Computed values

| compound | symmetry | case | theory | remark | result |
|---|---|---|---|---|---|
| tetragonal Cd2ZnS2Se | I-4m2, no. 119 | neutral point defect Va_{Cd}, 30-atom host supercell | HSE06@PBE | - | theoretical widest gap near the Fermi level 1.878 eV; theoretical gap between filled and empty levels 1.878 eV |
| L12 Ag3Au(111) surface | - | film 7.2 angstroms in thickness | PW91 | doubtful: it includes the strain energy of another functional's geometry | surface energy 0.78 J/m2 |